First-principles data

r²SCAN run on TiNbMo2 (P4/mmm), Fe substituting for Mo, 1 in 16 finished: N(E) within ~0.4 eV of EF = 1.085 states/eV per atom
r²SCAN run on ZnLiRbSe2 (I-4m2, no. 119), Sb_Se defect, substitution level 1/18 finished: calculated energy of the lowest unoccupied state relative to the highest occupied state = 0.856 eV
optB86b-vdW run on AsP3 (R3m, no. 160), neutral Vac_As defect, calculated in a cell of 64 atoms finished: N(E) within ~0.4 eV of EF = 0.201 states/eV per atom
GGA-PBEsol run on CrCu2S4, Fe_Cu defect in a sheet, substitution level 1/8 finished: substitutional energy = -0.58 eV
DFT-LDA run on ordered Mg0.5Zn0.5Zr2(110) slab (P4/mmm, no. 123), 8.9 Å thick (remark: doubtful: it includes the strain energy of another functional's geometry) finished: surface energy σ = 1.91 J m-2
rev-vdW-DF2 run on MoAlZrN3 (I4mm, no. 107), S_N defect (next to 4 Al, 1 Mo and 1 Zr), x_S = 16.7% finished: N(E) within ~0.4 eV of EF = 0.372 states/eV per atom
HSEsol run on Sc3PdO (Cmcm), N substituting for O, 1 in 6 finished: N(E) within ~0.4 eV of EF = 0.551 states/eV per atom
r²SCAN run on GaNi2CoY4 (Pmm2, no. 25) finished: cell volume per atom = 20.9 Å3/atom
r²SCAN run on Cu4Sn3Bi (Pmm2) finished: a-axis lattice constant = 4.209 Å, cell parameter along the b axis = 5.067 Å, unit-cell parameter c = 7.259 Å, D_calc = 8.788 g/cc, average distance from each atom to its closest neighbor = 2.613 Å, average distance between Sn and its 6 nearest neighbours = 2.724 Å
DFT-LDA run on Cd2HgSe2Te (P3m1), Sb substituting for Te, 1 in 4 (remark: doubtful) finished: total spin moment per cell = 0.004 Bohr magnetons, maximum local spin moment = 0.000 Bohr magnetons
HSE run on CaInGe (P63/mmc), Ti substituting for Ca (next to 6 Ge), 1 in 12 (remark: doubtful: it includes the strain energy of another functional's geometry) finished: substitutional energy = 2.91 eV
GGA-PBEsol run on Au3CuV2 (Pm, no. 6) finished: D_calc = 13.81 g/cc, average distance from each atom to its closest neighbor = 2.704 Å, a-axis lattice constant = 4.756 Å, cell parameter along the b axis = 4.597 Å, unit-cell parameter c = 4.776 Å, angle between the a and c axes of the conventional cell = 119.4 °
HSE run on Zr6B2CS3 (P-1), neutral S vacancy (site 1 of 2), 36-atom cell, from the pure elements (remark: doubtful: it includes the strain energy of another functional's geometry) finished: formation enthalpy = 3.76 eV
GGA-PBEsol run on ordered Zr0.75Ti0.25O2 (Fmm2, no. 42), Y_Zr defect (4-fold site), substitution level 1/6 (remark: doubtful: it relaxed to a cell whose proportions differ from the given one's by over 8%) finished: substitutional energy = 2.14 eV
DFT-LDA run on SnPb4Se2Te3 (C2/m, no. 12) finished: calculated largest gap near EF = 0.313 eV, calculated energy of the lowest unoccupied state relative to the highest occupied state = 0.313 eV
HSE run on hexagonal Gd2O2S (P-3m1), (10-11) surface, 5.9 Å film finished: CBM depth below vacuum = 1.53 eV
r²SCAN run on La3SeO3 (R-3, no. 148) finished: cell volume per atom = 21.9 Å3/atom
PET-OMat-S (machine-learned potential) run on Cu2NiCo2 (R-3m, no. 166) finished: formation energy per atom = 0.06 eV per atom
r²SCAN run on Zn2SnMgO4 (Cm, no. 8), neutral Vac_Zn defect (site 2 of 2), calculated in a cell of 32 atoms finished: average nearest-neighbor outward relaxation at the defect site = 0.077 Å, maximum host-atom displacement = 1.369 Å
PET-MAD-S 1.6 (machine-learned potential) run on SnGe3O8 (P2/m), Zr substituting for Sn, 1 in 4 finished: substitutional energy = -5.08 eV
GGA-PBEsol run on L12 Ir3Sc (Pm-3m, no. 221) finished: N(E) within ~0.4 eV of EF = 0.910 states/eV per atom
r²SCAN run on WNbS4 (P-6m2), Re substituting for Nb, 1 in 4 finished: N(E) within ~0.4 eV of EF = 0.147 states/eV per atom
GGA-PBEsol run on MoBaF6(11-20) slab (R-3m, no. 166), 11.2 Å thick finished: work function φ = 4.97 eV
GGA-PBEsol run on Mg2MnCl6, sheet finished: IP = 6.23 eV
GGA-PBEsol run on SbAs2Se6 (C2/c, no. 15) finished: bulk modulus = 34 GPa
HSE run on ordered AgIn0.5Ga0.5Se0.5Te1.5 (P1, no. 1) (remark: doubtful: it includes the strain energy of another functional's geometry) finished: ΔH_mix relative to Ag2Ga2SeTe3 (C2) and Ag2In2SeTe3 (C2) = 1.142 meV per atom
HSE run on LuY2La3O9 (P3m1, no. 156) finished: formation energy per atom = -3.36 eV per atom
r²SCAN run on FeCa3N3(110) slab (Cmcm, no. 63), 12.8 Å thick finished: average distance from each atom to its closest neighbor = 2.015 Å, slab thickness d between the centres of the outermost atoms = 11.62 Å, separation of the closest pair of atoms = 1.679 Å
HSE run on Zn4Hg2S3Se3 (P1, no. 1), Al_Zn defect (site 2 of 4), substitution level 1/8 (remark: doubtful: it includes the strain energy of another functional's geometry) finished: substitutional energy = 0.82 eV
optB86b-vdW run on ZnHgCdSe3 (Cm, no. 8) (remark: doubtful: it includes the strain energy of another functional's geometry) finished: formation energy per atom = -0.44 eV per atom
AM05 run on Ga3Al2Sb3Se3 (Pmm2, no. 25) (remark: doubtful: it includes the strain energy of another functional's geometry) finished: ΔH_mix relative to Al5Sb3Se3 (Pmm2) and Ga5Sb3Se3 (Pmm2) = 19.31 meV per atom
MS1 run on TaSi2C3(100) slab (I-4m2, no. 119), 6.3 Å thick (remark: doubtful: it includes the strain energy of another functional's geometry) finished: surface energy σ = 1.85 J m-2